DFT results

Er_Y in rhombohedral yttrium oxyfluoride was studied in DFT-r2SCAN (remark: may be far off, from a poor partition), where its Bader charge of the Er atom in charge state 0 equals 2.26 e, its Bader charge of the Er atom in charge state -1 equals 2.21 e and its Bader charge of the Er atom in charge state -2 equals 2.13 e.